Computed values

intermetallic Hf4FeCu3 [Pmmm], (001)-plane biaxial strain: +0.8%; PBEsol; density of states within about 0.2 eV of the Fermi energy: 0.992 states/eV per atom; energy relative to the unstrained structure: 1.351 meV atom⁻¹; mean in-plane normal stress in the tension-positive convention: 1.798 GPa
Si2C3 [Imm2], at 3 GPa; GFN1-xTB (tight binding); density of states within about 0.2 eV of the Fermi energy: 0.195 states/eV per atom
intermetallic RhPt5Ni4 [P4/mmm]; SOGGA (remark: doubtful); density of states within about 0.2 eV of the Fermi energy: 1.688 states/eV per atom
intermetallic Zr6MnNi [I4/mmm]; r²SCAN; density of states within about 0.2 eV of the Fermi energy: 1.154 states/eV per atom
Ti2TaV3C4 (titanium tantalum vanadium carbide) [P-3m1], under 12 GPa; mBEEF; density of states within about 0.2 eV of the Fermi energy: 0.437 states/eV per atom; near-EF spin polarization: 17.60 %; maximum atom-resolved spin moment: 1.033 μ_B
Ti2S (titanium sulfide) [P6_3/mmc], at the lattice parameters of Ti2Se; WC+SOC; density of states within about 0.2 eV of the Fermi energy: 0.853 states/eV per atom
Mg3RuPd2InGe2 [Amm2]; PBEsol; density of states within about 0.2 eV of the Fermi energy: 0.426 states/eV per atom; shear modulus (VRH average): 40.52 GPa; E_Hill: 107.8 GPa; Poisson's ratio (Voigt–Reuss–Hill average): 0.331; vL (polycrystal): 4.719 km/s; shear sound speed (polycrystalline): 2.374 km/s
Co8Pt [I4/mmm]; r²SCAN+rVV10; density of states within about 0.2 eV of the Fermi energy: 0.754 states/eV per atom; near-EF spin polarization: -66.23 %; maximum atom-resolved spin moment: 1.973 μ_B
intermetallic Cr4Mo3 [C2/m]; r²SCAN; density of states within about 0.2 eV of the Fermi energy: 0.678 states/eV per atom
intermetallic VW3 [Immm]; MS-B86bl; density of states within about 0.2 eV of the Fermi energy: 0.392 states/eV per atom; Fermi-surface average of vF: 7.215 10⁵ m/s
PdPbI6 (palladium lead iodide) [R-3m], (0001)-plane biaxial strain: -0.75%; r²SCAN (remark: doubtful: the k-mesh, or the interpolation on it, may be too coarse); density of states within about 0.2 eV of the Fermi energy: 0.406 states/eV per atom
Pd6Cu2B (palladium copper boride) [Fm-3m], at the lattice parameters of Pd6Ag2B; HSE06; density of states within about 0.2 eV of the Fermi energy: 0.251 states/eV per atom
intermetallic NbTaCo3Ir [R3m]; mBEEF; density of states within about 0.2 eV of the Fermi energy: 0.869 states/eV per atom; near-EF spin polarization: -0.88 %; maximum atom-resolved spin moment: 1.434 μ_B
intermetallic YNiAu4 [F-43m], at the lattice parameters of YPdAu4; r²SCAN-L; density of states within about 0.2 eV of the Fermi energy: 0.719 states/eV per atom
intermetallic SrHg2Ga2 [P4/nmm], (110)-plane biaxial strain: -1%; r²SCAN (remark: doubtful); density of states within about 0.2 eV of the Fermi energy: 0.324 states/eV per atom
LaYTi2O6 [P4/mmm], on the lattice of LaYSc2O6; PBEsol; density of states within about 0.2 eV of the Fermi energy: 0.460 states/eV per atom
SnZrSe4 (tin zirconium selenide) [C2/m]; rev-vdW-DF2; density of states within about 0.2 eV of the Fermi energy: 0.340 states/eV per atom
intermetallic Ta5Mn3 [P4/mmm], +1.5% uniaxial strain parallel to [001]; PBEsol; density of states within about 0.2 eV of the Fermi energy: 0.376 states/eV per atom; energy relative to the unstrained structure: 2.878 meV atom⁻¹; axial stress under uniaxial loading (tensile positive): 4.203 GPa
intermetallic Pt2Mg3 [P-3m1]; r²SCAN+SOC; density of states within about 0.2 eV of the Fermi energy: 0.391 states/eV per atom
UGeSe [I4/mmm], +0.5% uniaxial strain parallel to [001]; PBEsol; density of states within about 0.2 eV of the Fermi energy: 1.743 states/eV per atom; near-EF spin polarization: 72.79 %; maximum atom-resolved spin moment: 1.647 μ_B; energy relative to the unstrained structure: 0.150 meV atom⁻¹; axial stress under uniaxial loading (tensile positive): 0.527 GPa; vs experiment: unstrained UGeSe (UGeTe type, I4/mmm): ordered moment 0.3 μB (for U)
intermetallic TaPd [P4/nmm], +2% uniaxial strain parallel to [100]; LDA; density of states within about 0.2 eV of the Fermi energy: 0.596 states/eV per atom; Fermi-surface average of vF: 4.229 10⁵ m/s; energy relative to the unstrained structure: 2.092 meV atom⁻¹; axial stress under uniaxial loading (tensile positive): 1.764 GPa
Sr2RuCuZn6 [C2/m]; r²SCAN; density of states within about 0.2 eV of the Fermi energy: 0.410 states/eV per atom
intermetallic ZrAu2Al [P6_3/mmc], -2.4% biaxial (0001) strain at constant perpendicular cell length; SOGGA; density of states within about 0.2 eV of the Fermi energy: 0.496 states/eV per atom; energy relative to the unstrained structure: 25.44 meV atom⁻¹; mean in-plane normal stress in the tension-positive convention: -10.00 GPa
Sc3Cu4 [I4/mmm], +0.8% biaxial strain in the (001) plane; HISS; density of states within about 0.2 eV of the Fermi energy: 0.345 states/eV per atom; near-EF spin polarization: 15.13 %; maximum atom-resolved spin moment: 0.298 μ_B